DFT results

Crystal, Symmetry, Case, Method, Remark, Result
Ir2PdSi2, P4/mbm, "(100) surface, 10.5 Å film", hybrid DFT (HSE06), -, N(E) within ~0.2 eV of EF 0.328 states/eV per atom
Ag3Au2, -, "(100)-cut slab, about 10 Å thick", DFT-PBEsol, doubtful, N(E) within ~0.2 eV of EF 0.272 states/eV per atom
C2NTaTi2, "P-3m1, no. 164", "(10-10) surface, 10.6 Å film", DFT-PBEsol, -, N(E) within ~0.2 eV of EF 0.387 states/eV per atom
Ru3Ti2Zr, "P4/mmm, no. 123", "(110) surface, 8.8 Å film", DFT (r2SCAN), -, N(E) within ~0.2 eV of EF 0.710 states/eV per atom
Ag3Cu2, "I4/mmm, no. 139", -, hybrid DFT (HSE06), -, N(E) within ~0.2 eV of EF 0.230 states/eV per atom
ordered Zr0.5Ti0.5Si, "Pmn21, no. 31", "(100) surface, 5.6 Å film", DFT (LDA), -, N(E) within ~0.2 eV of EF 0.555 states/eV per atom
IrNi3Se8, P-3m1, "sheet, 1 layer", rVV10, -, N(E) within ~0.2 eV of EF 0.618 states/eV per atom
Ni2Ag2In5Bi, P3m1, "(11-20) surface, 4.5 Å film", hybrid DFT (HSE06), doubtful, N(E) within ~0.2 eV of EF 0.366 states/eV per atom
MoNbS6V, "Cm, no. 8", -, DFT (LDA), -, N(E) within ~0.2 eV of EF 0.432 states/eV per atom
CoGa2Ir, "P4/mmm, no. 123", "(110) surface, 8.3 Å film", r2SCAN+rVV10, -, N(E) within ~0.2 eV of EF 0.415 states/eV per atom; near-EF spin polarization -15.08 %; highest spin magnetic moment among all atomic sites 1.100 Bohr magnetons
Y3NiAl3Ge2, P-62m, -, GAM, -, N(E) within ~0.2 eV of EF 0.417 states/eV per atom
Mn3Co, Fm-3m, "(110) surface, 7.9 Å film", r2SCAN+rVV10, -, N(E) within ~0.2 eV of EF 0.578 states/eV per atom; near-EF spin polarization -41.26 %; highest spin magnetic moment among all atomic sites 3.969 Bohr magnetons